DFT results

WC predicts that InN₆Sc₄Y (space group Cm, No. 8) has a conduction-band effective mass of 0.30 mₑ.
HSE06@PBE gives Mg3Zn2CdS3Se3 (space group P31m) a calculated energy band gap of 2.8 eV.
DFT (PBEsol) predicts that YInGa2N4 (space group Pmmm) (at 5 GPa) has a largest Y–ligand distance in the first coordination shell of 2.276 Å and a relative change in volume ΔV/V0 of -2.579 %.
GLLB-SC gives BaBi₂Ca₂ (space group P3̄m1, No. 164) a calculated energy band gap of 2.2 eV.